Computed values

In₅GaP₅As (space group P3m1, No. 156), (112̄0) in-plane biaxial strain of -2% | PBEsol0 | computed smallest direct gap 1.519 eV
ZrPd (space group P4/nmm, No. 129), in the TaPd lattice | PBEsol (remark: doubtful) | mean Fermi velocity 3.690 10⁵ m/s
ordered In₀.₇₅Ga₀.₁₂₅Al₀.₁₂₅As (space group R3m, No. 160) | r2SCAN | volume 27 Å³ per atom
ordered Mg₀.₅Cd₀.₅GeBi₂ (space group I4̄, No. 82) | HSE06 (remark: doubtful: it includes the strain energy of another functional's geometry) | formation energy 0.1 eV per atom
ordered MoS₁.₇₅Te₀.₂₅ (space group R3m, No. 160) | PET-OMat-S (machine-learned potential) | elastic constant C44 24.42 GPa | Poisson's ratio (Hill average) 0.332 | longitudinal speed of sound in a polycrystal 4.300 km/s | transverse speed of sound in a polycrystal 2.157 km/s | elastic Debye temperature 267.2 K
Mg3AlB8 (space group P6/mmm) | r2SCAN | lattice constant a 3.052 Å | lattice constant c 13.71 Å | density 2.799 g/cm³ | mean distance to the nearest neighbour 1.989 Å
RuAl2 (space group Fddd), +1.5% uniaxial strain along [010] | HSE06 | lowest optical phonon at the zone centre (negative if imaginary) 135.3 cm⁻¹
Ti2TaS5Se (space group P3m1), at 3 GPa | HISS | computed band gap 0.0 eV
KN₃ (space group R3̄m, No. 166) | WC | electron effective mass 1.24 electron masses
CaMg₂In₂N₄ (space group Cm, No. 8) | HSE06 | computed smallest direct gap 1.653 eV
CsSrH2F (space group P4/mmm), +2% biaxial strain in the (001) plane | PBEsol | volume 23 Å³ per atom
HfZr₂S₂Se₂Te₂ (space group Cm, No. 8), (001) in-plane biaxial strain of +2.4% | r2SCAN+D3(BJ) | density of states within about 0.2 eV of the Fermi level 0.056 states/eV per atom | energy relative to the unstrained cell 5.744 meV/atom | mean in-plane stress, positive in tension 1.367 GPa